## C2NS2Cl3 (P21)
r²SCAN+D4 results
net magnetization: 0.0 μ_B/atom

## SrVHO2 (P4/mmm)
r2SCAN results
net magnetization: 0.0 μ_B/atom

## MnIn2CrO7 (C2/m)
r²SCAN+U results
net magnetization: 0.5 μ_B/atom

## EuHfO3 (R-3c)
PBE results
net magnetization: 0.0 μ_B/atom

## Tl$_2$SnF$_6$ (Fm$\bar{3}$m)
r²SCAN+rVV10 results
net magnetization: 0.0 μ_B/atom

## SbAsO$_3$ (Pna2$_1$)
r2SCAN results
net magnetization: 0.0 μ_B/atom

## Li$_2$Fe$_5$F$_{12}$ (C2/m)
PBE results
net magnetization: 0.6 μ_B/atom

## CuAlGe$_2$As$_4$ (I$\bar{4}$2m)
r2SCAN results
net magnetization: 0.0 μ_B/atom

## Li$_{10}$Pd$_2$O$_7$ (I$\bar{4}$m2)
r2SCAN results
net magnetization: 0.0 μ_B/atom

## LiYbSb (F$\bar{4}$3m)
r2SCAN results
net magnetization: 0.0 μ_B/atom

## V$_9$Ir$_3$Si$_4$ (I$\bar{4}$2m)
r2SCAN results
net magnetization: 0.0 μ_B/atom

## Heusler Cu2InSm
r2SCAN results
remark: 4f moments left out
net magnetization: 0.0 μ_B/atom

## SrCrTeO$_6$ (Cc)
r²SCAN+U results
net magnetization: 0.0 μ_B/atom

## LiNi$_2$BeSi$_2$ (P$\bar{3}$m1)
r2SCAN results
net magnetization: 0.0 μ_B/atom

## LaSmSb (I4/mmm)
r2SCAN results
remark: 4f moments left out
net magnetization: 0.4 μ_B/atom

## HfTa5C3O (R-3m)
r²SCAN+rVV10 results
net magnetization: 0.0 μ_B/atom

## NdO$_2$ (Pa$\bar{3}$)
PBE results
remark: 4f moments left out
net magnetization: 0.3 μ_B/atom

## Co$_4$Mn$_5$S$_8$Cl$_2$ (P$\bar{4}$m2)
r²SCAN+rVV10 results
net magnetization: 0.0 μ_B/atom

## Tb$_2$Pd$_2$Pb (P4/mbm)
PBE results
remark: 4f moments left out
net magnetization: 0.0 μ_B/atom

## CuSeO$_4$·H$_2$O (P$\bar{1}$)
r²SCAN+rVV10 results
net magnetization: 0.0 μ_B/atom

## Ga$_2$SeS$_2$ (Imm2)
r²SCAN+D4 results
net magnetization: 0.0 μ_B/atom

## ThTi$_2$N$_4$ (I$\bar{4}$2d)
r2SCAN results
net magnetization: 0.0 μ_B/atom

## CoThI$_6$ (P$\bar{1}$)
r²SCAN+U+rVV10 results
net magnetization: 0.0 μ_B/atom

## ZrOsP (Pnma)
r2SCAN results
net magnetization: 0.0 μ_B/atom